DFT results

When MoMn3Si2C2 in P3m1 is calculated with r2SCAN, the shear elastic modulus is 94 GPa and the E-modulus is 244 GPa.
We ran r2SCAN on O4RuTl in I4_1/a, no. 88 and found that its maximum local magnetic moment is 0.37 μB, its net magnetization is 0.00 T and its abs((N_↑ − N_↓)/(N_↑ + N_↓)) at E_F is 0.00 %.
When Ba2P4SiTi in I-4, no. 82 is calculated with r2SCAN, the calculated minimum direct energy gap is 1.26 eV.
We ran r2SCAN+rVV10 on MgSbTe in P4/mmm, no. 123 and found that its net magnetic moment μ is 0.00 μ_B/atom.